| formula | space group | functional | result |
|---|---|---|---|
| LaRhGeF | P4/nmm | r2SCAN | La 5d electron count per atom (filled states) 1.6; mean energy of the filled lanthanum 5d states measured from the Fermi level -3.94 eV; La 4f electron count per atom (filled states) 0.2; mean energy of the filled lanthanum 4f states measured from the Fermi level -2.88 eV; Rh 4d electron count per atom (filled states) 8.3; mean energy of the filled rhodium 4d states measured from the Fermi level -3.06 eV |
| AlMoO4 | Cmmm | r²SCAN+U shifted to the HSE06 gap | calculated onset energy in excess of the band gap Eg 0.47 eV; absorption threshold for vertical transitions at α = 10 μm⁻¹ 3.44 eV; absorption coefficient at 589 nm from direct transitions 0.036 per μm; maximum theoretical PV efficiency for a 0.5-micrometer-thick absorber (direct absorption only) 10.6 % |
| Hf5TaSi4 | P4/m | r2SCAN | ε′(633 nm) 3.6; imaginary permittivity ε″ at 633 nm 19 |
| Nb3Fe7CoAl | P3m1 | r2SCAN | Bader volume averaged over Nb sites 14.9 Å^3; Bader volume averaged over Fe sites 13.0 Å^3; Bader volume averaged over Co sites 13.8 Å^3; Bader volume averaged over Al sites 10.8 Å^3 |
| SrIr2Zn | R-3m | r2SCAN | E_f -0.32 eV/atom |
| Na2Cr2VSe6 | C2/m | r²SCAN + spin-orbit coupling | magnetocrystalline anisotropy constant 0.087 MJ/m³; magnetic anisotropy energy (MAE) 0.044 meV per magnetic atom; μ₀M_spin 0.34 T |
| Ti19Se20 | P1 | HSE06 | calculated band gap 0.45 eV |
| Na4CrO5 | I4 | r2SCAN | E_f -1.82 eV/atom |
| CaY2Se4 | P2/m | r²SCAN + spin-orbit coupling | r2SCAN+SOC band gap 1.38 eV |
| V6InSb | Pm-3 | r2SCAN | E_f -0.12 eV/atom |
| Zr4Fe | I4/m | r2SCAN | magnetization M 0.00 Bohr magnetons per atom |
| C12H28BrN | I-4 | HSE06 | calculated minimum direct energy gap 5.53 eV; calculated Eg (with SOC) 5.41 eV; calculated lowest direct bandgap including spin-orbit interaction 5.42 eV |
| AgCuOTe | P4/nmm | r2SCAN | magnetization M 0.00 Bohr magnetons per atom |
| Ta6Nb5Sb | Immm | r2SCAN | calculated Eg (with SOC) 0.00 eV |
| Au3Sb2 | R-3m | r2SCAN | first-neighbor distance r(Au–Au) 2.79 Å; closest Au–Sb contact distance 2.79 Å |
| Li2PaO3 | Cmmm | r2SCAN | effective hole mass parallel to b 17 m₀ |